Calculated properties

formula; system; method; remark; size of the quadrupole coupling C_Q of ⁶⁷Zn (mean over 31 sites where that is Zn) [MHz]; size of the quadrupole coupling C_Q of ⁶⁷Zn (lowest of 31 sites where that is Zn) [MHz]; size of the quadrupole coupling C_Q of ⁶⁷Zn (highest of 31 sites where that is Zn) [MHz]; scatter (1σ) of the size of the quadrupole coupling C_Q of ⁶⁷Zn (over 31 sites where that is Zn) [MHz]; size of the quadrupole coupling C_Q of ⁶⁷Zn (mean over the 19 sites where it's bonded to 3 O and 1 H) [MHz]
amorphous InGaZnO4; nearest metal to an H on metal at interstitial H (charge -1); r2SCAN meta-GGA; "such values missed their lab check; a learned potential made the glass; some sites include a lasting rearrangement of the glass; most sites probably have a lower form"; 20.0; 9.5; 35.2; 6.7; 21.7